Computed values

Compound, Space group, Case, Theory, Result
CrCo, Pm-3m, cell parameters taken from CrAl, MACE-MPA-0 (machine-learned potential), bulk modulus K 88 GPa
VAu₄, C2/m, shear strain of +2.4% between the [010] and [100] directions, DFT-r2SCAN, electronic DOS in a window of about ±0.4 eV centered on the Fermi energy 0.451 states/eV per atom; total energy per atom referenced to zero strain 1.937 meV/atom; shear component of the stress tensor 1.523 GPa
Cu2CdGeSe2Te2, C2, -, mBJ, average electron effective mass 0.11 m0
Ti₃Pt₂NiSi₃, P3m1, +2% strain applied along the [11-20] axis, AK13, directionally averaged hole effective mass (harmonic mean) 0.966 m0